{"compound": "CoTiCl6", "space_group": "R-3", "method": "SevenNet-l3i5 (machine-learned potential)", "elastic constant C44 [GPa]": 31.26, "ν (Hill average)": 0.056, "longitudinal sound velocity v_l (polycrystalline) [km s⁻¹]": 4.079, "isotropic aggregate V_S [km s⁻¹]": 2.797, "Debye temperature from elastic constants [K]": 320.5}
{"compound": "TaCrSi3C5", "space_group": "P3m1", "method": "PET-OMat-S (machine-learned potential)", "elastic constant C44 [GPa]": 53.92, "ν (Hill average)": 0.291, "longitudinal sound velocity v_l (polycrystalline) [km s⁻¹]": 7.389, "isotropic aggregate V_S [km s⁻¹]": 4.014, "Debye temperature from elastic constants [K]": 593.6}
{"compound": "TaTiSi", "space_group": "P4/nmm", "method": "MACE-MPA-0 (machine-learned potential)", "remark": "doubtful: the cell is unstable against strain in DFT", "elastic constant C44 [GPa]": 85.90, "ν (Hill average)": 0.377}
{"compound": "Sn7C2Si5", "space_group": "R3m", "method": "PET-OMAD-S (machine-learned potential)", "elastic constant C44 [GPa]": 19.64, "ν (Hill average)": 0.337, "empirical Vickers hardness estimate [GPa]": 3.686, "longitudinal sound velocity v_l (polycrystalline) [km s⁻¹]": 4.430, "isotropic aggregate V_S [km s⁻¹]": 2.199, "Debye temperature from elastic constants [K]": 256.9}
{"compound": "SrAuAl2Ge", "space_group": "I4mm", "method": "PET-OMAD-S (machine-learned potential)", "elastic constant C44 [GPa]": 45.96, "ν (Hill average)": 0.272, "longitudinal sound velocity v_l (polycrystalline) [km s⁻¹]": 4.272, "isotropic aggregate V_S [km s⁻¹]": 2.392, "Debye temperature from elastic constants [K]": 289.5}
{"compound": "Al4GaP5", "space_group": "I-4", "method": "PET-MAD-S 1.6 (machine-learned potential)", "elastic constant C44 [GPa]": 62.42, "ν (Hill average)": 0.250, "empirical Vickers hardness estimate [GPa]": 7.226, "longitudinal sound velocity v_l (polycrystalline) [km s⁻¹]": 7.294, "isotropic aggregate V_S [km s⁻¹]": 4.212, "Debye temperature from elastic constants [K]": 508.9}
{"compound": "Ti5In4Si", "space_group": "P4/mmm", "method": "MACE-MPA-0 (machine-learned potential)", "elastic constant C44 [GPa]": 79.04, "ν (Hill average)": 0.296, "longitudinal sound velocity v_l (polycrystalline) [km s⁻¹]": 5.010, "isotropic aggregate V_S [km s⁻¹]": 2.697, "Debye temperature from elastic constants [K]": 340.7}
{"compound": "ZrV2C2", "space_group": "R-3m", "method": "PET-OMAD-S (machine-learned potential)", "elastic constant C44 [GPa]": 50.47, "ν (Hill average)": 0.309, "longitudinal sound velocity v_l (polycrystalline) [km s⁻¹]": 6.914, "isotropic aggregate V_S [km s⁻¹]": 3.631, "Debye temperature from elastic constants [K]": 536.0}
{"compound": "Cu3Al", "space_group": "Pm-3m", "system": "on the lattice of Ni3Al", "method": "DFT-r2SCAN", "elastic constant C44 [GPa]": 141.5, "ν (Hill average)": 0.362}
{"compound": "Sc5RhAg4", "space_group": "P4/mmm", "method": "PET-OMAD-S (machine-learned potential)", "elastic constant C44 [GPa]": 50.74, "ν (Hill average)": 0.342, "longitudinal sound velocity v_l (polycrystalline) [km s⁻¹]": 4.511, "isotropic aggregate V_S [km s⁻¹]": 2.210, "Debye temperature from elastic constants [K]": 278.8}
{"compound": "AgPd2Zn", "space_group": "Fm-3m", "system": "started as Fm-3m", "method": "DFT-PBEsol", "elastic constant C44 [GPa]": 71.17, "ν (Hill average)": 0.416}
{"compound": "La4Al2O", "space_group": "I4/mmm", "method": "MACE-MPA-0 (machine-learned potential)", "elastic constant C44 [GPa]": 17.02, "ν (Hill average)": 0.295}